HSE06 gives Au2Se (P-3m1) a theoretical bandgap of 0.0 eV. PET-OMAD-S (machine-learned potential) gives TaW4 (R-3m) (-1% biaxial strain in the (11-20) plane) (remark: without LO-TO splitting) a highest phonon wavenumber at q = 0 (without LO–TO splitting) of 196 cm^-1. PBEsol gives Ta3Rh5 (Cmmm) (under biaxial strain of -0.8% in the (001) plane) a minimum optical phonon frequency ω_min at the Γ point (imaginary modes negative) of 98.44 cm^-1. HSE06+D3(BJ) gives Zr3SSe5 (P3m1) (under biaxial strain of +2% in the (0001) plane) an average volume per atom of 24 Å3/atom. r2SCAN gives MgCd2Hg2Se5 (Imm2) a minimum optical phonon frequency ω_min at the Γ point (imaginary modes negative) of 16.96 cm^-1 and an isotropic average of the lattice thermal conductivity tensor at 300 K in the absence of isotopic disorder of 1.004 W/(m·K). PBEsol gives Pd2GaAl2 (P-3m1) a formation energy per atom of -0.7 eV atom⁻¹. PBEsol gives YHf2TaO8 (I-4m2) (on the lattice of YGe2TaO8) a minimum optical phonon frequency ω_min at the Γ point (imaginary modes negative) of -156.8 cm^-1, an ε∞ (isotropic average) of 4.879, a direction-averaged n(0) of 2.209 and a birefringence Δn (ne − no) of 0.117. PBEsol gives SrAl2Te4 (P4/nbm) (under biaxial strain of -2% in the (110) plane) (remark: doubtful) a static dielectric constant of 12. HSE06 predicts that Mn2CoAl (P4mm) (remark: doubtful: it relaxed to a cell whose proportions differ from the given one's by over 8%) has a minimum optical phonon frequency ω_min at the Γ point (imaginary modes negative) of 139.7 cm^-1. PBEsol gives Ga2BNP2 (Cm) a formation energy per atom of -0.3 eV atom⁻¹. r2SCAN gives SrGa3Si (I4mm) a formation energy per atom of -0.4 eV atom⁻¹. LAK gives Mo3As2P (R32) an average DOS within approximately ±0.4 eV of the Fermi level of 0.412 states/eV per atom. GW (G₀W₀@r²SCAN) gives Ga2AlBP4 (P-42m) (with the lattice vectors of Ga2AlBAs4) a theoretical bandgap of 1.5 eV. PBEsol gives MnCo (Pmma) (under biaxial strain of +0.5% in the (001) plane) a theoretical bandgap of 0.0 eV. PBEsol predicts that CsCl-type IrAl (under biaxial strain of +0.75% in the (110) plane) has an average volume per atom of 13 Å3/atom. r2SCAN predicts that Ca2Ta2O7 (C2/m) has a density ρ of 5.220 g/cm³, a unit-cell edge length a of 6.709 Å, a unit-cell parameter c of 5.513 Å, a lattice parameter β (conventional cell) of 100.7 deg and a mean interatomic distance between tantalum and its 4 nearest neighbouring atoms of 1.880 Å. r2SCAN gives NaLiRaSnSe4 (I-4) (remark: doubtful) an electron effective mass of 0.60 m_e. HSE06 predicts that MgPbSn2Te4 (P2/m) (under biaxial strain of +3% in the (001) plane) has a theoretical bandgap of 0.2 eV. HSE06 gives NaO2F2 (C2/m) a minimum optical phonon frequency ω_min at the Γ point (imaginary modes negative) of -56.72 cm^-1. PBEsol gives thortveitite (Sc2Si2O7) (+3% equibiaxial strain in (100), other strain components zero) an E_strained − E_unstrained of 22.22 meV atom⁻¹ and an avg. in-plane stress (+ = tension) of 9.845 GPa. r2SCAN gives Mo3Ge2Si4 (C222) a density ρ of 7.256 g/cm³, a mean distance to the closest neighbouring atom of 2.560 Å, a unit-cell edge length a of 4.665 Å, a b of 8.054 Å, a unit-cell parameter c of 6.645 Å and an average distance from the Mo site to its 10 nearest neighbors of 2.652 Å. In experiments on TaN (hexagonal), the resistivity is 135 μΩ cm (293 K). PBEsol gives TaN (Cmcm) a resistivity ρ at 300 K of 16 uOhm cm. r²SCAN-L gives In3Ga2P4As (Imm2) an electron effective mass of 0.07 m_e. AM05 predicts that YGaOSe2 (P4/nmm) (with the lattice vectors of YInOSe2) has a theoretical Eg^dir of 0.569 eV.